Relaxed structures from a DFT study of the aqueous cleavage of the Al-O bond of Al(OH)2(H2O)-OSi(OH)3 (a cluster model of a silicate of Al) by HF with H3O⁺; 3 further explicit waters, its parts already together

They can include metastable forms and fragments. Learned potentials proposed many of the starting structures.

The products' complex (1 Al, 1 F, 17 H, 11 O and 1 Si atoms, charge +1, singlet), relaxed in B3LYP-D4 in a continuum of water:
31
pbc="F F F"
O 1.648 -0.681 3.931
Si 1.257 -0.157 2.435
O -0.349 -0.178 2.206
O 1.944 1.316 2.343
O 1.855 -1.144 1.242
Al -0.835 0.014 -1.635
O 0.617 -1.191 -1.115
O 0.487 1.358 -2.16
O -1.002 0.796 -0.013
F -0.784 -0.661 -3.251
O -2.289 1.206 -2.323
O -1.754 -2.365 1.288
O -2.144 -1.327 -1.097
O 2.056 2.37 -0.208
H 1.289 -1.526 4.242
H -0.655 0.239 1.3
H 1.992 1.734 1.449
H 1.065 -1.168 -0.226
H 1.092 1.726 -1.458
H -0.858 1.75 0.025
H 2.816 -1.237 1.142
H 0.517 -2.124 -1.357
H -2.983 1.473 -1.698
H -2.737 0.931 -3.14
H 1.029 1.162 -2.939
H -1.254 -1.659 1.762
H -2.561 -2.503 1.807
H -2.038 -1.743 -0.184
H -2.27 -2.054 -1.727
H 1.865 3.321 -0.154
H 2.986 2.321 -0.485

The reactants' complex (1 Al, 1 F, 17 H, 11 O and 1 Si atoms, charge +1, singlet), relaxed in B3LYP-D4 in a continuum of water:
31
pbc="F F F"
O 1.262 -1.875 2.081
Si 1.858 -0.346 1.812
O 3.323 -0.368 1.089
O 2.058 0.304 3.31
O 0.739 0.362 0.922
Al -0.516 0.003 -0.292
O -1.875 0.912 0.779
O -0.957 -1.701 0.597
O -0.288 1.635 -1.295
F 3.047 -0.218 -1.48
O -1.963 -0.494 -1.504
O -4.168 -0.271 0.001
O 2.191 2.217 -1.805
O 0.679 -0.881 -1.486
H 1.785 -2.544 2.546
H 3.301 -0.326 0.091
H -4.951 0.23 -0.279
H -2.807 0.584 0.708
H -0.221 -2.011 1.187
H 0.671 1.915 -1.484
H -0.756 2.415 -0.958
H -1.663 1.008 1.722
H -2.879 -0.506 -1.117
H 2.579 2.791 -1.126
H -1.22 -2.453 0.043
H 2.603 1.101 3.391
H -4.508 -1.052 0.468
H 2.62 1.326 -1.677
H -2.015 -0.008 -2.343
H 1.681 -0.623 -1.523
H 0.392 -1.126 -2.379
